Calculated properties

crystal & symmetry & method & largest lasting moment of a d shell in the paramagnet [μB] & largest instantaneous moment of a d shell [μB] & mass enhancement of the quasiparticles \\
\hline
CaTi2Ir2 & I4/mmm & PBEsol+DMFT & 0.123 & 1.590 & 1.117 \\